Computed values

NiNb4S8 (P63/mmc) by r²SCAN+rVV10 -> crystal density 4.99 g cm⁻³, decomposition energy ΔEd (compound minus competing phases) -9 meV/atom, E_coh 5.58 eV atom⁻¹, Fermi-level density of states 0.31 per eV per atom
A15 niobium stannide by DFT (r2SCAN) (remark: the magnetic order is undecided) -> net magnetization 0.13 μB per atom
ErCo2B2(116) (I4/mmm), no spin by DFT (r2SCAN) -> surface formation energy 2.35 J/m^2
Mn8Ge(011) (Fmmm) by DFT (r2SCAN) -> surface formation energy 1.55 J/m^2
Hf5MnRu4 (P4/mmm) by DFT (r2SCAN) -> formation energy -0.71 eV atom⁻¹
CeRu4As12 (Im-3) by DFT (r2SCAN) -> bulk modulus B0 137 GPa
Ru5ZnSi4 (R-3m) by DFT (r2SCAN) -> net magnetization 0.00 μB per atom
TiV2 (P-3m1) by DFT (r2SCAN) -> largest local moment 1.41 Bohr magnetons, volume magnetization μ0M 0.00 T, absolute value of the spin polarization at EF 0.00 %, energy advantage of parallel spin alignment over the best alternative arrangement -82 meV per magnetic atom
In8BiP7 (F-43m) by r²SCAN+rVV10 -> crystal density 5.20 g cm⁻³, decomposition energy ΔEd (compound minus competing phases) 47 meV/atom, E_coh 3.30 eV atom⁻¹
Ba4GaSbO8 (Cmmm) by hybrid DFT (HSE06) -> calculated minimum direct band gap 4.31 eV, calculated band gap in the presence of spin-orbit coupling 4.31 eV
cubic PbTiO3 (Pm-3m) by AFQMC on cohesion (against r²SCAN) -> cohesive energy correction ΔE_coh from AFQMC -0.08 eV atom⁻¹
Li3BN2 (P21/c), ion: Li, by: vacancy, directions: 1 by a search for hops corrected in HSE06 (with a learned potential, which alone relaxed some or all structures) -> Li vacancy migration barrier along the lowest-energy path (HSE06) 0.35 eV